gas-phase dissociation SnCl2(NMe2)2 → SnCl(NMe2)2 + Cl by B2GP-PLYP-D3(BJ)//ωB97X-D3(BJ) (remark: not checked against measurements) → bond dissociation energy at 0 K 3.61 eV